DFT results

Task: estimate the BEEF-vdW result for Al6Fe3MnPt2 (I4mm) (remark: doubtful: it includes the strain energy of another functional's geometry).
Answer: energy of mixing from Fe2PtAl3 and Mn2PtAl3 in the P4/mmm structure 4.168 meV/atom